DFT results

1. silanol-terminated SiO2(101) in the α-cristobalite structure, α_OH = 4.9 OH/nm² (single silanols only), reaction O-Zr(C5H5)(NMe2)2* + O3 → O-Zr(C5H5)(NMe2)(NMeCH2-OOOH)* (oxidant's insertion; following O-H* + ZrCp(NMe2)3 → O-Zr(C5H5)(NMe2)2* + HNMe2; the grafted Zr is bonded to one O of the surface), surface cell area 1.63 nm²: HSE06-D3(BJ)//r2SCAN+rVV10 (remark: not checked against measurements; a lower path may exist; an electron probably moves on adsorption; one determinant describes ozone poorly; the surface has already gained unpaired spins) energy barrier measured from the adsorbed state 0.70 eV
2. freestanding monolayer h-BN with CH3 at the N site: HSE06 (remark: the same atoms are lower as another defect; depends on the cell's size; not checked against measurements) formation energy when neutral (from graphite, H2 gas and N2 gas) 3.42 eV
3. bare, unpassivated (110) RuAl, O atom (in Cl3MoO; bonded to Mo, and to Al of the surface) of reacted MoOCl4 (split into Cl3MoO (on Al and Ru) and Cl (on Al and Ru)), surface coverage 1.00 nm⁻²: PBEsol ΔSCF on r2SCAN+rVV10 geometries (remark: not checked against measurements; other products may be lower) ΔE_B(O 1s) relative to Mo-bonded O in MoOCl4 gas with the surface's pre-adsorption work function added -4.14 eV
4. wurtzite ZnO with Li on 4.17% of the cation sites and Y on 4.17% of the cation sites, stress-free, one quasi-random Zn44Li2Y2O48 cell, single domain: PBEsol (remark: not checked against measurements) piezoelectric tensor component e33 1.46 C/m2, piezoelectric tensor component e31 -0.67 C/m2, piezoelectric tensor component e15 -0.49 C/m2, e31,f -1.50 C/m2
5. gas-phase reaction GaMe2(CH2Ph) → GaMe2 + CH2Ph: ωB97M(2)//PBE0-D3(BJ) (remark: not checked against measurements) bond dissociation enthalpy (BDE) at 298 K 273.1 kJ mol⁻¹
6. reaction Rh(CH2CHCH2)3(g) + AlCl3(g) + 3 H2(g) → RhAl(s) + 3 CH3CHCH2(g) + 3 HCl(g): ωB97M-V with measured sublimation enthalpies and rev-vdW-DF2's formation energy of the solid (remark: this method missed its lab check) ΔH_298K for the reaction -1.53 eV
7. InGaZnO4 in the amorphous phase, Zn atom (bonded to 4 O; 3.77 Å from the defect) at an O vacancy holding one H (charge -1; as H on metal; the missing O was bonded to 1 In, 1 Ga and 1 Zn; nearest metals Ga at 1.8 Å, Zn at 2.1 Å, In at 2.6 Å, Zn at 2.7 Å and Zn at 3.3 Å): r2SCAN (remark: such values missed their lab check; a learned potential made the glass; it may ionize in a larger cell; metals trap two of the electrons, and in HSE06 such forms are almost never as stable as charge +1; includes a lasting rearrangement of the glass; the sign means little, as η is near 1) C_Q (e²qQ/h) of ⁶⁷Zn -15.9 MHz, asymmetry η_Q of the quadrupole coupling tensor 0.98
8. B in place of one Si atom in the top plane of the Si-terminated C49-TiSi2(021) surface, axes a < c < b: rev-vdW-DF2 (remark: this method missed its lab check on pure metals; the real surface would probably be partly covered by its own adatoms) ΔE_sub (B from BH3(g) − 3/2 H2(g), Si to Si(s)) 0.05 eV, segregation energy ΔE_seg referenced to a like site 5.4 Å beneath the surface (negative values favour this site) 0.59 eV
9. BAs (space group #216), (111) coherent twin boundary, rotational twin, ε_zz = +3% (z normal to the twin plane), with the work term at that fixed stress included: PBEsol on r2SCAN geometries (remark: not checked against measurements) fault energy per unit area -14.8 mJ/m²
10. the reaction Ir(acac)* → Ir* + acac* on Ir(211), acac: acetylacetonate: rev-vdW-DF2 (remark: this method missed its lab check; the saddle is mainly another motion than the bond's breaking) energy barrier for the surface reaction from the adsorbed initial state 0.61 eV
11. vacancy-compensated Ba-doped Pca2₁ HfO2, Ba on 3.12% of cation sites and vacancies on 1.56% of O sites, (111) thin film, in-plane biaxial strain -1%, one Hf31BaO63 quasirandom supercell, homogeneous ferroelectric switching along the Pbcm path in which O²⁻ penetrates the cation planes: r2SCAN+rVV10 average relative displacement of anions and cations on polarization reversal 0.648 Å, mean effective charge of an anion over its switching displacement -2.05 e
12. amorphous Ga-Zn mixed oxide with a molar Ga-to-Zn ratio of 1:1, Zn atom (neighbours O at 1.92, 1.95, 2.01 and 2.07 Å; nearest metal Zn at 2.73 Å; 4.29 Å from the defect) at interstitial H (charge 0; as H on metal; nearest metals Zn at 1.7 Å, Zn at 1.8 Å, Ga at 3.2 Å, Ga at 3.3 Å and Ga at 3.3 Å): r2SCAN (remark: a learned potential made the glass; the structure isn't a minimum in HSE06; the isotropic part lacks core polarization; this form is never the stable one in HSE06) isotropic part of the ⁶⁷Zn hyperfine interaction -7.3 MHz, ⁶⁷Zn hyperfine principal value (smallest in magnitude) -6.4 MHz, intermediate-magnitude principal component of the zinc-67 hyperfine interaction -7.0 MHz, principal ⁶⁷Zn hyperfine coupling constant of largest magnitude -8.5 MHz
13. monoclinic ZrO2, Sn substituting for Zr, charge +1, spin 1/2, about C1 symmetry, nucleus: O with 2 Zr at 2.07 to 2.10 Å and 1 Sn at 2.11 Å, 2.71 Å from the atom with the most spin: DD-PBE0 on HSE06 geometries a_iso(¹⁷O) -4.58 MHz, anisotropic ¹⁷O hyperfine coupling constant b (A∥ = a + 2b) -7.92 MHz, ¹⁷O quadrupolar coupling constant C_Q -1.63 MHz, spin density integrated over the atom's Voronoi cell 0.044 electrons
14. the gas-phase dissociation Re(OMe)⁻ → Re + OCH3⁻: ωB97M-V//ωB97X-D3(BJ) (remark: not checked against measurements) dissociation energy at 0 K 2.19 eV
15. dissociation of adsorbed SiHOH into adsorbed OH and SiH on the Si-terminated (112) surface of tetragonal WSi2: r2SCAN+rVV10//rev-vdW-DF2 (remark: not checked against measurements) reaction energy E_rxn, non-interacting separate adsorbates -0.36 eV
16. AlN, layered hexagonal, buckling suppressed by constraint, B dopant on 8.33% of cation sites, epitaxial constraint: wurtzite-phase (0001), biaxial strain +1%, single quasirandom configuration, Al44B4N48: HSE06 on r2SCAN+rVV10 geometries (remark: this method missed its lab check) calculated band gap E_g (counting any defect levels) 4.77 eV
17. B1 MgO with 1 substitutional Be on the Mg sublattice per 16-formula-unit supercell, (111) epilayer, biaxial strain +2%, SG Cm: PBEsol (remark: not checked against measurements) strain energy referenced to the fully relaxed, stress-free cell 15.8 meV per formula unit, average in-plane stress σ_avg (> 0 for tension) 6.6 GPa
18. WSe2 (5 ML, AbA BcB AbA CaC AcA stacking), site order: bottom to top, uppercase = anion: rev-vdW-DF2 (remark: not checked against measurements) vdW gap d_vdW between layers 1 and 2 from the bottom (atomic plane to atomic plane) 3.185 Å, vdW gap d_vdW between layers 2 and 3 from the bottom (atomic plane to atomic plane) 3.185 Å, vdW gap d_vdW between layers 3 and 4 from the bottom (atomic plane to atomic plane) 3.186 Å, vdW gap d_vdW between layers 4 and 5 from the bottom (atomic plane to atomic plane) 3.177 Å
19. SiCl4 on H-terminated Si(110), all top-layer Si dangling bonds capped by H, non-dissociative adsorption, θ = 0.80 nm⁻²: r2SCAN+rVV10 closest-contact distance between adsorbate Cl and surface H atoms not bonded to each other 3.12 Å, largest change in Si–Cl bond distance upon adsorption 0.001 Å
20. hexagonal La2O3, La vacancy, charge -2, spin 1/2, about Cs symmetry, nucleus: O with 4 La at 2.36 to 2.55 Å and 1 O at 2.41 Å, part of the defect, 2.41 Å from the atom with the most spin: HSE06 (remark: this charge is never the stable one; the state is in doubt) integrated p spin density inside the atomic PAW sphere 0.250 electrons
21. amorphous mixed oxide of indium, gallium and zinc in the atomic proportions 1:3:2, O atom (bonded to 1 In, 1 Ga and 1 Zn; 3.66 Å from the defect) at an O vacancy holding one H (charge -1; as H on metal; the missing O was bonded to 1 In and 2 Ga; nearest metals Ga at 1.8 Å, Ga at 2.0 Å, Ga at 2.8 Å, In at 3.0 Å and Zn at 3.3 Å): r2SCAN (remark: such values missed their lab check; a learned potential made the glass; metals trap two of the electrons, and in HSE06 such forms are almost never as stable as charge +1; includes a lasting rearrangement of the glass) ¹⁷O NMR quadrupolar coupling parameter C_Q 5.00 MHz, asymmetry η_Q of the quadrupole coupling tensor 0.39
22. gas-phase reaction Fe(CO)4(PH3) → Fe(CO)4 + PH3: PBE0-D3(BJ) R(Fe-P_LG) in the reactant, LG = leaving group 2.198 Å, total Wiberg-Mayer bond order to the leaving ligand 0.51, relaxed force constant of the bond that breaks 175 N/m, q_Bader(LG), reactant (LG = leaving group) 0.22 e, electronic dissociation energy with fragments kept at their geometries in the reactant 228 kJ mol⁻¹
23. pristine (100) surface of TiN, MoO2Cl2 adsorbed on a full inhibitor layer of 1,2,4-triazole (bound by triazole → C2H2N3* + ½ H2; 5.6 per nm²), less one molecule per cell,, 1.78 nm² surface unit cell: transition-state theory on rev-vdW-DF2//r2SCAN+rVV10 (remark: not checked against measurements; with estimated vibrations) Arrhenius E_a for molecular desorption at 400 °C 1.26 eV, log10 of the molecular desorption rate constant in s⁻¹ at 250 °C 6.9, log10 of the molecular desorption rate constant in s⁻¹ at 400 °C 9.7, log10 of the molecular desorption rate constant in s⁻¹ at 550 °C 11.4
24. vacancy-compensated Sc-doped Pca2₁ HfO2, Sc on 6.25% of cation sites and vacancies on 1.56% of O sites, fully relaxed, one Hf30Sc2O63 special quasirandom structure (SQS), single-domain, x_1 along the long axis and x_3 along P, with P referenced to fluorite: r2SCAN (remark: not checked against measurements) 33 component of the piezoelectric strain tensor d -1.3 pm/V, 31 component of the piezoelectric strain tensor d -3.3 pm/V, 32 component of the piezoelectric strain tensor d -1.7 pm/V, 15 component of the piezoelectric strain tensor d -3.0 pm/V, 24 component of the piezoelectric strain tensor d 6.7 pm/V, piezoelectric strain coefficient d33,f of a laterally clamped film, along c -2.79 pm/V